Q: What does DFT (PBEsol) give for orthorhombic Au2 Rh6 Ta1 (Immm)?
A: The ΔHf is -0.16 eV/atom.

Task: estimate the r2SCAN-L result for tetragonal Ga1 In1 Pt1 (P4/nmm).
Answer: mean density of states in a window of roughly ±0.2 eV centred on EF 0.404 states/eV per atom

Q: What does DFT (PBEsol) give for hexagonal C1 Ti1 (P-6m2) (keeping the MoC lattice)?
A: The mean density of states in a window of roughly ±0.2 eV centred on EF is 0.217 states/eV per atom, the second-order elastic constant C11 is 114.8 GPa, the second-order elastic constant C12 is 470.7 GPa, the second-order elastic constant C13 is 139.6 GPa, the second-order elastic constant C33 is 548.1 GPa and the second-order elastic constant C44 is -59.63 GPa.

Task: estimate the HSE06 hybrid DFT result for rhombohedral In2 Se6 Zn3 (R3).
Answer: volume 26.0 Å3/atom